DFT results

According to DFT (PBEsol), a Se substitutional on Te (Se_{Te}) (site 3 of 6) in BiSb3Te6 (No. 5) (sublattice concentration 1/18) has a lattice parameter a of 7.538 Å, a cell length b of 22.38 Å, a cell length c of 4.393 Å, an average nearest-neighbor distance at the 6-coordinate dopant site of 3.059 Å and an atomic volume change ΔΩ/Ω_0 of -0.979 %. At the HSE06 hybrid DFT level, Zr2AuZn (No. 139) shows a DOS near E_F (about ±0.4 eV) of 0.815 states/eV per atom. According to r2SCAN meta-GGA, the (100) surface of La5Ga2 (C2/c) (8.0 Å film) has a DOS near E_F (about ±0.2 eV) of 1.123 states/eV per atom. At the PET-OMat-S (machine-learned potential) level, neutral interstitial Mg (Mg_{i}) in Sr2MgAg3Bi4 (No. 115) (30-atom supercell, referenced to the pure elements) shows a formation energy E_f of 1.63 eV. At the r2SCAN meta-GGA level, ordered Mg0.5Zn0.5O (No. 10) shows a lattice parameter a of 5.186 Å, a cell length b of 2.999 Å and a cell length c of 9.936 Å. According to r2SCAN+SOC, a neutral Al-on-Ga antisite (next to 4 N) in Ga2Al6N7P (P3m1) (48-atom cell, from the pure elements) (remark: doubtful: it includes the strain energy of another functional's geometry) has a formation energy E_f of -1.90 eV. At the r2SCAN+D3(BJ) level, a neutral vacant S site (Va_{S}) (site 2 of 3) in MoVS3Se (No. 25) (periodic cell with 24 atoms) shows a DOS near E_F (about ±0.4 eV) of 0.424 states/eV per atom. According to DFT-LDA, a (010) slab of Ti2ZnGe3 (No. 38) (7.3 Å thick film) has a computed bandgap of 0.00 eV.